At the PBEsol level, S on the Si site at the (011) twin boundary in MnP-type NiSi (areal solute density 1/0.66 nm⁻²) (remark: not checked against measurements) shows a segregation energy from a substitutional site in bulk NiSi (negative if bound) (most stable site) of -0.19 eV.